Relaxed structures from a DFT study of the gas-phase ligand exchange Ni(acac)2 + Al(CH3)2Cl → Ni(acac)Cl + Al(acac)(CH3)2; acac: acetylacetonate

They can include metastable forms and fragments. Learned potentials proposed many of the starting structures.

The products' complex (1 Al, 12 C, 1 Cl, 20 H, 1 Ni and 4 O atoms, triplet), relaxed in ωB97X-D3(BJ):
39
pbc="F F F"
Ni -0.366 0.948 -0.502
C -2.406 3.915 1.763
H -2.273 4.205 2.815
H -2.095 4.729 1.095
H -3.478 3.715 1.601
C -1.64 2.658 1.434
O -1.042 2.62 0.34
C -1.68 1.593 2.407
H -2.302 1.76 3.287
C -0.994 0.407 2.347
C -1.117 -0.63 3.425
H -0.114 -0.94 3.761
H -1.619 -1.516 3.006
H -1.692 -0.264 4.284
O -0.184 0.099 1.359
C 0.767 1.829 -4.504
H 0.718 2.916 -4.356
H 1.67 1.554 -5.067
H -0.11 1.518 -5.097
C 0.699 1.124 -3.172
O 0.251 1.774 -2.205
C 1.136 -0.25 -3.132
H 1.443 -0.692 -4.08
C 1.228 -1.044 -2.019
C 1.697 -2.467 -2.101
H 0.855 -3.132 -1.851
H 2.068 -2.721 -3.102
H 2.494 -2.642 -1.361
O 0.922 -0.622 -0.811
Al 0.736 -1.438 0.852
C -0.408 -3.017 0.794
H -1.34 -2.801 0.246
H -0.681 -3.37 1.803
H 0.087 -3.871 0.299
C 2.477 -1.452 1.744
H 2.987 -0.476 1.677
H 3.158 -2.205 1.309
H 2.389 -1.7 2.817
Cl -2.241 -0.114 -1.103

An intermediate (1 Al, 12 C, 1 Cl, 20 H, 1 Ni and 4 O atoms, triplet), relaxed in ωB97X-D3(BJ):
39
pbc="F F F"
Ni -0.561 0.918 -0.293
C -1.949 -1.936 2.462
H -2.874 -2.009 3.048
H -1.822 -2.847 1.857
H -1.087 -1.874 3.145
C -1.929 -0.732 1.549
O -0.894 -0.64 0.813
C -3.01 0.167 1.576
H -3.825 -0.057 2.263
C -3.146 1.32 0.773
C -4.398 2.157 0.895
H -4.873 2.233 -0.095
H -4.115 3.175 1.202
H -5.116 1.744 1.617
O -2.298 1.743 -0.07
C -1.04 -1.313 -3.926
H -1.949 -0.757 -4.185
H -0.356 -1.355 -4.786
H -1.314 -2.349 -3.668
C -0.372 -0.68 -2.729
O -1.027 0.166 -2.086
C 0.963 -1.115 -2.414
H 1.385 -1.901 -3.04
C 1.769 -0.6 -1.429
C 3.165 -1.111 -1.218
H 3.252 -1.515 -0.197
H 3.429 -1.894 -1.939
H 3.879 -0.278 -1.307
O 1.398 0.372 -0.627
Al 2.283 1.091 0.87
C 2.444 -0.288 2.245
H 1.584 -0.979 2.202
H 2.444 0.169 3.25
H 3.368 -0.886 2.169
C 3.786 2.191 0.276
H 3.56 2.736 -0.656
H 4.708 1.607 0.108
H 4.03 2.95 1.039
Cl 0.508 2.38 1.306

The reactants' complex (1 Al, 12 C, 1 Cl, 20 H, 1 Ni and 4 O atoms, triplet), relaxed in ωB97X-D3(BJ):
39
pbc="F F F"
Ni 0.398 -0.399 0.715
C -1.817 3.267 1.22
H -2.858 3.505 1.469
H -1.135 3.808 1.895
H -1.598 3.608 0.196
C -1.541 1.797 1.313
O -0.298 1.444 1.086
C -2.517 0.884 1.631
H -3.518 1.27 1.827
C -2.324 -0.534 1.766
C -3.514 -1.36 2.191
H -3.176 -2.329 2.579
H -4.144 -1.538 1.304
H -4.126 -0.836 2.938
O -1.256 -1.147 1.544
C -0.039 -1.026 -3.419
H 0.334 -0.038 -3.732
H 0.354 -1.797 -4.094
H -1.137 -0.997 -3.491
C 0.351 -1.257 -1.978
O -0.103 -0.397 -1.158
C 1.159 -2.364 -1.654
H 1.462 -3.014 -2.474
C 1.575 -2.732 -0.357
C 2.387 -3.992 -0.175
H 1.853 -4.662 0.515
H 2.576 -4.516 -1.121
H 3.346 -3.733 0.299
O 1.33 -2.091 0.711
Al 1.256 2.276 0.49
C 2.516 0.714 0.495
H 2.757 0.16 1.418
H 3.377 1.4 0.372
H 2.596 0.029 -0.363
C 0.959 3.123 -1.242
H 0.355 2.471 -1.896
H 1.917 3.307 -1.759
H 0.45 4.098 -1.166
Cl 1.793 3.596 2.104
